compound  case  theory  remark  result
otherwise clean Si0.75Ge0.25(001)-2×1  band of the bend of SiH bonded to three Si (mixed with the bend of SiH bonded to Ge and two Si; 2 modes per cell) at the reacting site before the step H* + H* → H2(g) (at the two atoms of one dimer (Si-H and Si-H)), 2.4 nm² per periodic cell  PBEsol  -  harmonic wavenumber (intensity-weighted mean) 590 cm-1
adsorbate-free Si(001)-(2x1)  band of the Si-N stretch of NH2 bonded to Si (one mode per cell) at the reacting site after the step NH3(g) → NH2* + H* (at the two atoms of one dimer (bare Si and bare Si)), 2.4 nm² per periodic cell  PBEsol  the product may have lower forms  harmonic wavenumber 824 cm-1